At the r2SCAN+rVV10 level, MgK₃Rb₃Br₈ (#166) shows an in-plane electron effective mass m*_ab of 0.43 m₀ and an electron m* (∥ c) of 0.44 m₀.
According to DFT-r2SCAN, PbNb2O6 (R3) has an in-plane electron effective mass m*_ab of 11 m₀ and an electron m* (∥ c) of 40 m₀.
At the r2SCAN+rVV10 level, C5H6N4O (P21/c) shows an electron effective mass along [010] of 3.9 m₀, a conduction-band effective mass at 9° from the a axis of 4.3 m₀ and an effective mass of electrons at an angle of 9° to the normal of the ab plane of 6.1 m₀.
According to r2SCAN+rVV10, NO₆Cl (#15) has an electron effective mass at 2° from [101] of 14 m₀.
At the r2SCAN+rVV10 level, MgCsAsS₃ (#11) shows an electron effective mass along [010] of 0.17 m₀ and an electron effective mass along a of 5.6 m₀.
According to DFT-r2SCAN, Li2Sc2Pd2PbSn (P-4m2) has an in-plane electron effective mass m*_ab of 0.85 m₀ and an electron m* (∥ c) of 0.93 m₀.
At the r2SCAN+rVV10 level, C₇H₉ClN₄O₂ (#2) shows an effective mass of electrons at an angle of 10° to the normal of the ab plane of 3.8 m₀, an electron effective mass at 13° from [11̄0] of 20 m₀ and a m_e* at 23° from the (100) plane normal of 25 m₀.
At the DFT-r2SCAN level, Ca3Si2P4 (P21/c) shows a m_e* at 7° from the (100) plane normal of 0.35 m₀, an effective mass of electrons at an angle of 7° to the crystallographic c axis of 0.60 m₀ and an electron effective mass along [010] of 1.1 m₀.
According to r2SCAN+rVV10, C6H14Cl2N2O2Pt (Pc) has an electron effective mass at 18° from [101] of 2.3 m₀ and an electron effective mass along [010] of 16 m₀.
At the DFT-r2SCAN level, Bi₃KO₄Br₂ (#38) shows an electron effective mass along a of 0.39 m₀, an electron effective mass along [010] of 0.39 m₀ and an electron m* (∥ c) of 11 m₀.
According to DFT-r2SCAN, Dy₆SeO₁₂ (#148) has an in-plane electron effective mass m*_ab of 0.90 m₀ and an electron m* (∥ c) of 1.4 m₀.
According to DFT-r2SCAN, BaZn₂B₂O₆ (#2) has a m_e* at 16° from the (100) plane normal of 0.46 m₀, an electron effective mass at 7° from [011̄] of 0.50 m₀ and an electron effective mass at 7° from [111] of 0.61 m₀.
According to r2SCAN+rVV10, PbNaCsCl₆ (#149) has an in-plane electron effective mass m*_ab of 3.1 m₀ and an electron m* (∥ c) of 2.1 m₀.
At the DFT-r2SCAN level, CsCF5 (Amm2) shows an electron effective mass along a of 0.53 m₀, an electron m* (∥ c) of 0.66 m₀ and an electron effective mass along [010] of 0.67 m₀.
According to r2SCAN+rVV10, Fr2LiBr3 (Cmcm) has an electron m* (∥ c) of 0.32 m₀, an electron effective mass along a of 0.33 m₀ and an electron effective mass along [010] of 0.34 m₀.
At the r2SCAN+rVV10 level, C₃₀H₃₆S₄ (#2) shows an electron effective mass along [010] of 5.0 m₀ and a m_e* at 16° from the (100) plane normal of 11 m₀.